{"formula": "Y₃CBi", "sg": "P4/mbm, #127", "xc": "HSE06", "remark": "doubtful: it includes the strain energy of another functional's geometry", "formation energy [eV/atom]": -0.70}
{"formula": "CsCNSe", "sg": "Pnma, #62", "xc": "BLYP", "remark": "doubtful: it includes the strain energy of another functional's geometry", "formation energy [eV/atom]": -0.49}
{"formula": "Zr₃Pt₃ZnGa₂", "sg": "Amm2, #38", "xc": "PET-MAD-S 1.6 (machine-learned potential)", "formation energy [eV/atom]": -1.03}
{"formula": "Sr₂MgGa₂As₄", "sg": "C2/m, #12", "xc": "PBEsol", "formation energy [eV/atom]": -0.70}
{"formula": "FeIrGa", "sg": "P-62m, #189", "xc": "PET-OMat-S (machine-learned potential)", "formation energy [eV/atom]": -0.17}
{"formula": "SiSTe", "sg": "P2₁/c, #14", "xc": "LDA", "remark": "doubtful: it includes the strain energy of another functional's geometry", "formation energy [eV/atom]": -0.32}
{"formula": "CdGeO3", "sg": "C2/c", "xc": "PBEsol+D3(BJ)", "remark": "doubtful: it includes the strain energy of another functional's geometry", "formation energy [eV/atom]": -1.49}
{"formula": "Al₂C", "sg": "P-3m1, #164", "xc": "HSE06", "remark": "doubtful: it includes the strain energy of another functional's geometry", "formation energy [eV/atom]": -0.06}